{"compound": "gas-phase reaction Sc(Me-amd)3 → Sc(Me-amd)2 + Me-amd", "system": "Me-amd: N,N'-dimethylacetamidinato", "method": "a collision-limit estimate on ωB97M(2)//PBE0-D3(BJ)", "remark": "not checked against measurements", "log10 of an upper bound on the high-pressure rate constant in s⁻¹ at 200 °C": -30.8, "log10 of an upper bound on the high-pressure rate constant in s⁻¹ at 300 °C": -21.8, "log10 of an upper bound on the high-pressure rate constant in s⁻¹ at 400 °C": -15.5}